Calculated properties

barium samarium niobate (Ba2SmNbO6) (#225), n-type conduction | r2SCAN+SOC | Seebeck coefficient at 300 K (doping 1e+18 per cm³): -668 μV/K | Seebeck coefficient at 300 K (doping 1e+19 per cm³): -470 μV/K | Seebeck coefficient at 300 K (doping 1e+20 per cm³): -273 μV/K | Seebeck coefficient at 300 K (doping 1e+21 per cm³): -88 μV/K